Calculations on potassium manganese fluoride (KMnF6) (#2) with r2SCAN+U yield a net spin moment of 0.25 μB/atom.
With r2SCAN, we obtain for Tb2Al3Ge4 (Cmce) a 5d orbital population per Tb atom (occupied states) of 2.2, a centre of gravity of the occupied Tb 5d states with respect to the Fermi energy of -3.35 eV, a 3p orbital population per Al atom (occupied states) of 1.9, a centre of gravity of the occupied Al 3p states with respect to the Fermi energy of -5.34 eV, a 4s orbital population per Ge atom (occupied states) of 1.3 and a centre of gravity of the occupied Ge 4s states with respect to the Fermi energy of -8.93 eV.